DFT results

We ran r²SCAN+rVV10 on the (010) surface plane of orthorhombic GaGeI (Cmcm, No. 63) and found that its surface energy is 0.12 J/m2.

When the (21-32) surface of Sc3Tc (P63/mmc) is calculated with r2SCAN (remark: perhaps lowered by a distortion), the surface energy is 1.19 J/m2.

When the (110) surface plane of monoclinic Sb3S4Cl (Cc, No. 9) is calculated with r2SCAN, the surface energy is 0.10 J/m2.

When the (102) surface plane of orthorhombic AlNb3O9 (Pmc21, No. 26) is calculated with r2SCAN, the surface energy is 0.81 J/m2.

We ran r2SCAN on the (01-13) surface plane of trigonal Sc3Sb2Se (P-3m1, No. 164) and found that its surface energy is 0.65 J/m2.

When the (100) surface plane of tetragonal Sr2Ta5O9 (P4/mmm, No. 123) is calculated with r2SCAN, the surface energy is 1.44 J/m2.

When the (103) surface plane of tetragonal YOF is calculated with r2SCAN, the surface energy is 1.04 J/m2.

When the (01-18) surface of Nb5W3 (R-3m) is calculated with r2SCAN, the surface energy is 2.66 J/m2.

When the (31-42) surface of Tl3AsSe3 (R3m) is calculated with r²SCAN+rVV10, the surface energy is 0.34 J/m2.

We ran r2SCAN on the (301) surface plane of tetragonal Zr4Al5 (I4/mmm, No. 139) and found that its surface energy is 1.71 J/m2.

When the (11-1) surface plane of monoclinic Ag2In2GeS6 (Cc, No. 9) is calculated with r²SCAN+rVV10, the surface energy is 0.51 J/m2.

When the (110) surface of V2NiGa (Immm) is calculated with r2SCAN, the surface energy is 2.40 J/m2.

When the (10-1) surface plane of monoclinic Ag2CdSiTe2Se2 (C2, No. 5) is calculated with r²SCAN+rVV10, the surface energy is 0.42 J/m2.

We ran r2SCAN on the (111) surface plane of cubic Mn2Sc2O7 (Fd-3m, No. 227) (remark: may be polar) and found that its surface energy is 1.60 J/m2.

When the (100) surface plane of orthorhombic SbSeI (Pnma, No. 62) is calculated with r²SCAN+rVV10, the surface energy is 0.21 J/m2.

When the (121) surface of Ca3Nb2O8 (I41/a) is calculated with r2SCAN (remark: perhaps lowered by a distortion), the surface energy is 0.78 J/m2.

When the (221) surface plane of B20 RuGe (P213, No. 198) is calculated with PBEsol (remark: may be polar), the surface energy is 2.05 J/m2.

We ran r²SCAN+U on the (110) surface plane of monoclinic Fe2O(SO4)2 (C2/m, No. 12) and found that its surface energy is 0.58 J/m2.

We ran r2SCAN on the (101) surface plane of orthorhombic CaHo2ZrN4 (Fmm2, No. 42) and found that its surface energy is 1.11 J/m2.

We ran r2SCAN on the (001) surface of Cu2MgSnSe4 (I-42m) (remark: may be polar) and found that its surface energy is 0.91 J/m2.

We ran r2SCAN on the (116) surface plane of tetragonal SrPd2Zn2 (I4/mmm, No. 139) and found that its surface energy is 1.00 J/m2.

When the (100) surface of Ba6BiP3 (Pmn21) is calculated with r²SCAN+rVV10 (remark: may be polar), the surface energy is 0.60 J/m2.

We ran r2SCAN on the (0001) surface plane of rhombohedral HfZrCO (R3m, No. 160) and found that its surface energy is 1.28 J/m2.

When the (010) surface of AgZnGaSe3 (Cm) is calculated with r2SCAN, the surface energy is 0.31 J/m2.